formula & case & method & remark & core-level C 1s binding-energy shift (relative to C bonded to 3 H and C in gaseous APTES) [eV] & initial-state part of the C 1s shift (relative to C bonded to 3 H and C in gaseous APTES) [eV] \\
\hline
am-SiO$_2$ with a surface OH concentration of 4.1 per nm² & C atom (in a molecule with no bond to the surface; bonded to 3 H and C; 0.7 Å below the adsorbate-free surface's top heavy atom; one of 2 alike) of intact adsorbed (3-aminopropyl)triethoxysilane, coverage 0.69 per nm² & r2SCAN ΔSCF on r2SCAN+rVV10 geometries & not checked against measurements; one small patch, and a learned potential made the glass; the surface is metastable, as it has a lower form & -0.14 & 0.71 \\